First-principles data

Calculations on isolated Ti atom on defective free-standing ML 1H-WS<sub>2</sub> (one V_S, upper S sublayer) with RPBE on r2SCAN+rVV10 geometries (remark: the same calculation in r2SCAN+rVV10 missed its lab check) yield a binding energy at the most stable site, relative to the free atom (positive = bound) of 4.42 eV, a ΔE<sub>TS</sub> for atom permeation, referenced to the gas-phase atom of 0.44 eV, a relative energy of the deepest site (zero: adatom on pristine sheet) of -2.88 eV and a saddle-point energy for permeation through the sheet, relative to an adatom on the pristine sheet of 1.98 eV.

Calculations on one Pt atom on free-standing monolayer 1H-MoTe2 with two Te vacancies, one in each face and as close as they can be with RPBE on r2SCAN+rVV10 geometries (remark: the same calculation in r2SCAN+rVV10 missed its lab check) yield a binding energy at the most stable site, relative to the free atom (positive = bound) of 4.79 eV, a ΔE<sub>TS</sub> for atom permeation, referenced to the gas-phase atom of -3.82 eV, a relative energy of the deepest site (zero: adatom on pristine sheet) of -2.16 eV and a saddle-point energy for permeation through the sheet, relative to an adatom on the pristine sheet of -1.19 eV.

Calculations on one Sr atom on free-standing graphene with a six-atom hole (one ring) whose 6 rim atoms are replaced by O with rev-vdW-DF2 on r2SCAN+rVV10 geometries (remark: the same calculation in r2SCAN+rVV10 missed its lab check) yield a binding energy at the most stable site, relative to the free atom (positive = bound) of 2.19 eV and a relative energy of the deepest site (zero: adatom on pristine sheet) of -1.26 eV.

With HSE06+rVV10 on r2SCAN+rVV10 geometries, we obtain for one Ir atom on free-standing pristine monolayer h-BN, at 2% biaxial tension (remark: the same calculation in r2SCAN+rVV10 missed its lab check) a binding energy at the most stable site, relative to the free atom (positive = bound) of 1.01 eV and a ΔE<sub>TS</sub> for atom permeation, referenced to the gas-phase atom of 3.56 eV.

With PBEsol on rescaled r2SCAN geometries, we obtain for the Mn_Co–Mn_Co defect pair in cubic cobalt (Fm-3m) (108-site supercell, 4.98 Å apart, on lattice sites 4.97 Å apart, sharing 1 host neighbour, parallel moments) (remark: the same calculation in r2SCAN missed its lab check on indium's pairs in Cu and Ag) a binding energy E<sub>b</sub> (positive values indicate an attractive interaction) of -0.001 eV.

With rev-vdW-DF2 on r2SCAN+rVV10 geometries, we obtain for Sb single atom on freestanding graphene with a V<sub>6</sub> hole (one C6 ring removed) edged by 6 substitutional N atoms (remark: the same calculation in r2SCAN+rVV10 missed its lab check) a binding energy at the most stable site, relative to the free atom (positive = bound) of 4.13 eV and a relative energy of the deepest site (zero: adatom on pristine sheet) of -3.95 eV.

With r2SCAN+rVV10, we obtain for a single Al adatom on suspended graphene with one C vacancy, biaxially stretched by 6% (remark: this method missed its lab check) a binding energy at the most stable site, relative to the free atom (positive = bound) of 7.95 eV, a lowest-energy-site energy with respect to bulk aluminum of -4.22 eV and a relative energy of the deepest site (zero: adatom on pristine sheet) of -6.42 eV.

With rev-vdW-DF2 on r2SCAN+rVV10 geometries, we obtain for single Na atom on freestanding 1H-WSe<sub>2</sub> monolayer with two adjacent Se column vacancies (four Se atoms missing) (remark: the same calculation in r2SCAN+rVV10 missed its lab check) a binding energy at the most stable site, relative to the free atom (positive = bound) of 1.99 eV, a ΔE<sub>TS</sub> for atom permeation, referenced to the gas-phase atom of -0.41 eV, a relative energy of the deepest site (zero: adatom on pristine sheet) of -1.47 eV and a saddle-point energy for permeation through the sheet, relative to an adatom on the pristine sheet of 0.11 eV.